Simulation summary

When C18H16Cl2N4Pd (space group No. 2) is calculated with r2SCAN+SOC, the valence spin splitting is 0.00 meV, the valence spin splitting coefficient α is 0.00 eV Å, the conduction spin splitting is 0.00 meV and the conduction spin splitting coefficient α is 0.00 eV Å. When C11H10MoNO4Pt (space group No. 2) is calculated with r2SCAN+SOC, the valence spin splitting is 0.00 meV, the valence spin splitting coefficient α is 0.00 eV Å, the conduction spin splitting is 0.00 meV and the conduction spin splitting coefficient α is 0.00 eV Å. When BaAgP (space group P-6m2) is calculated with r2SCAN+SOC, the valence spin splitting is 0.00 meV and the conduction spin splitting is 36 meV. We ran r2SCAN+SOC on sodium gold iodide (NaAuI2) (space group No. 166) and found that its valence spin splitting is 0.00 meV, its valence spin splitting coefficient α is 0.00 eV Å, its conduction spin splitting is 0.00 meV and its conduction spin splitting coefficient α is 0.00 eV Å. When barium lead fluoride (BaPb2F6) (space group No. 12) is calculated with r2SCAN+SOC, the valence spin splitting is 0.00 meV, the valence spin splitting coefficient α is 0.00 eV Å, the conduction spin splitting is 0.00 meV and the conduction spin splitting coefficient α is 0.00 eV Å. We ran r2SCAN+SOC on strontium vanadium nitride (Sr5VN5) (space group No. 57) and found that its valence spin splitting is 0.00 meV, its valence spin splitting coefficient α is 0.00 eV Å, its conduction spin splitting is 0.00 meV and its conduction spin splitting coefficient α is 0.00 eV Å. We ran r2SCAN+SOC on thallium bismuth sulfide (Tl5BiS4) (space group No. 12) and found that its valence spin splitting is 0.00 meV, its valence spin splitting coefficient α is 0.00 eV Å, its conduction spin splitting is 0.00 meV and its conduction spin splitting coefficient α is 0.00 eV Å. We ran r2SCAN+SOC on C11H12Cl2N6O (space group No. 2) and found that its valence spin splitting is 0.00 meV, its valence spin splitting coefficient α is 0.00 eV Å, its conduction spin splitting is 0.00 meV and its conduction spin splitting coefficient α is 0.00 eV Å. When K7O2I2Br (space group No. 139) is calculated with r2SCAN+SOC, the valence spin splitting is 0.00 meV, the valence spin splitting coefficient α is 0.00 eV Å, the conduction spin splitting is 0.00 meV and the conduction spin splitting coefficient α is 0.00 eV Å. When ruthenium phosphide (RuP4) (space group No. 15) is calculated with r2SCAN+SOC, the valence spin splitting is 0.00 meV, the valence spin splitting coefficient α is 0.00 eV Å, the conduction spin splitting is 0.00 meV and the conduction spin splitting coefficient α is 0.00 eV Å. When C4H6CdO6 (space group P-1) is calculated with r2SCAN+SOC, the valence spin splitting is 0.00 meV, the valence spin splitting coefficient α is 0.00 eV Å, the conduction spin splitting is 0.00 meV and the conduction spin splitting coefficient α is 0.00 eV Å. When La(OH)2F (space group P21/m) is calculated with r2SCAN+SOC, the valence spin splitting is 0.00 meV, the valence spin splitting coefficient α is 0.00 eV Å, the conduction spin splitting is 0.00 meV and the conduction spin splitting coefficient α is 0.00 eV Å. We ran r2SCAN+SOC on SrBi6O4(PO4)4 (space group No. 2) and found that its valence spin splitting is 0.00 meV, its valence spin splitting coefficient α is 0.00 eV Å, its conduction spin splitting is 0.00 meV and its conduction spin splitting coefficient α is 0.00 eV Å. We ran r2SCAN+SOC on Ag2TeSeS2 (space group No. 36) and found that its valence spin splitting is 42 meV and its conduction spin splitting is 17 meV. We ran r2SCAN+SOC on RbKZn2Sb2 (space group P-3m1) and found that its valence spin splitting is 0.00 meV, its valence spin splitting coefficient α is 0.00 eV Å, its conduction spin splitting is 0.00 meV and its conduction spin splitting coefficient α is 0.00 eV Å. When C40H24N6O8Zn2 (space group No. 2) is calculated with r2SCAN+SOC, the valence spin splitting is 0.00 meV, the valence spin splitting coefficient α is 0.00 eV Å, the conduction spin splitting is 0.00 meV and the conduction spin splitting coefficient α is 0.00 eV Å. We ran r2SCAN+SOC on strontium platinum fluoride (SrPtF6) (space group No. 166) and found that its valence spin splitting is 0.00 meV, its valence spin splitting coefficient α is 0.00 eV Å, its conduction spin splitting is 0.00 meV and its conduction spin splitting coefficient α is 0.00 eV Å. When zirconium tungsten molybdenum oxide (ZrWMoO8) (space group No. 156) is calculated with r2SCAN+SOC, the valence spin splitting is 0.00 meV and the conduction spin splitting is 0.00 meV. When sodium magnesium bromide (NaMgBr3) (space group No. 188) is calculated with r2SCAN+SOC, the valence spin splitting is 0.00 meV and the conduction spin splitting is 0.00 meV. When C4H6F4O2 (space group No. 14) is calculated with r2SCAN+SOC, the valence spin splitting is 0.00 meV, the valence spin splitting coefficient α is 0.00 eV Å, the conduction spin splitting is 0.00 meV and the conduction spin splitting coefficient α is 0.00 eV Å. When sodium bismuth magnesium bromide (NaBiMgBr6) (space group No. 163) is calculated with r2SCAN+SOC, the valence spin splitting is 0.00 meV, the valence spin splitting coefficient α is 0.00 eV Å, the conduction spin splitting is 0.00 meV and the conduction spin splitting coefficient α is 0.00 eV Å. We ran r2SCAN+SOC on C8H6Cl2Cu2N4 (space group No. 14) and found that its valence spin splitting is 0.00 meV, its valence spin splitting coefficient α is 0.00 eV Å, its conduction spin splitting is 0.00 meV and its conduction spin splitting coefficient α is 0.00 eV Å. When matlockite (PbClF) (space group No. 129) is calculated with r2SCAN+SOC, the valence spin splitting is 0.00 meV, the valence spin splitting coefficient α is 0.00 eV Å, the conduction spin splitting is 0.00 meV and the conduction spin splitting coefficient α is 0.00 eV Å. We ran r2SCAN+SOC on C9H10N2O (space group No. 2) and found that its valence spin splitting is 0.00 meV, its valence spin splitting coefficient α is 0.00 eV Å, its conduction spin splitting is 0.00 meV and its conduction spin splitting coefficient α is 0.00 eV Å. We ran r2SCAN+SOC on Cs4AuBr3 (space group Cmmm) and found that its valence spin splitting is 0.00 meV, its valence spin splitting coefficient α is 0.00 eV Å, its conduction spin splitting is 0.00 meV and its conduction spin splitting coefficient α is 0.00 eV Å. We ran r2SCAN+SOC on Ca(OH)2 (space group No. 164) and found that its valence spin splitting is 0.00 meV, its valence spin splitting coefficient α is 0.00 eV Å, its conduction spin splitting is 0.00 meV and its conduction spin splitting coefficient α is 0.00 eV Å. When Cs2AgNbSe4 (space group Fddd) is calculated with r2SCAN+SOC, the valence spin splitting is 0.00 meV, the valence spin splitting coefficient α is 0.00 eV Å, the conduction spin splitting is 0.00 meV and the conduction spin splitting coefficient α is 0.00 eV Å. When lithium tantalum iron germanide (LiTaFeGe) (space group No. 216) is calculated with r2SCAN+SOC, the valence spin splitting is 4 meV, the valence spin splitting coefficient α is 0.14 eV Å, the conduction spin splitting is 0.00 meV and the conduction spin splitting coefficient α is 0.14 eV Å. When Sb2Si3O9 (space group No. 176) is calculated with r2SCAN+SOC, the valence spin splitting is 0.00 meV, the valence spin splitting coefficient α is 0.00 eV Å, the conduction spin splitting is 0.00 meV and the conduction spin splitting coefficient α is 0.00 eV Å. We ran r2SCAN+SOC on Rb2ZrAs2S6 (space group P-3) and found that its valence spin splitting is 0.00 meV, its valence spin splitting coefficient α is 0.00 eV Å, its conduction spin splitting is 0.00 meV and its conduction spin splitting coefficient α is 0.00 eV Å. We ran r2SCAN+SOC on NaLiTeCl6 (space group No. 163) and found that its valence spin splitting is 0.00 meV, its valence spin splitting coefficient α is 0.00 eV Å, its conduction spin splitting is 0.00 meV and its conduction spin splitting coefficient α is 0.00 eV Å. We ran r2SCAN+SOC on γ-GeTe (space group No. 62) and found that its valence spin splitting is 0.00 meV, its valence spin splitting coefficient α is 0.00 eV Å, its conduction spin splitting is 0.00 meV and its conduction spin splitting coefficient α is 0.00 eV Å.